Simulation summary

| Compound | Symmetry | Case | Method | Remark | Result |
|---|---|---|---|---|---|
| alpha-Al2O3 | R-3c | pair made of Ca at the Al position and C at the O position, 0 charge state, S = 1/2, symmetry close to C1 | r2SCAN on HSE06 geometries | this charge is never the stable one | summed spin population Σρ(Al) 0.10 electrons; summed spin population Σρ(C) 0.63 electrons; summed spin population Σρ(Ca) 0.01 electrons; summed spin population Σρ(O) 0.27 electrons |
| AlN | - | pair made of Zr at the Al position and Ca at the Al position, +1 charge state, S = 1/2, symmetry close to C1 | HSE06 | - | summed spin population Σρ(Al) -0.01 electrons; summed spin population Σρ(Ca) 0.05 electrons; summed spin population Σρ(N) 0.96 electrons; summed spin population Σρ(Zr) 0.00 electrons |
| MgO | - | pair made of a Mg vacancy and Al at the Mg position, q = +1, S = 1, near-C2v point group | DD-PBE0 on HSE06 geometries | - | summed spin population Σρ(Al) 0.00 electrons; summed spin population Σρ(Mg) -0.02 electrons; summed spin population Σρ(O) 2.02 electrons |